At the r2SCAN+D4 level, In6P4SbAs (No. 21) (remark: doubtful: it includes the strain energy of another functional's geometry) shows an In3P2As–In3P2Sb mixing energy (I-4m2 endmembers as reference) of 2.688 meV per atom.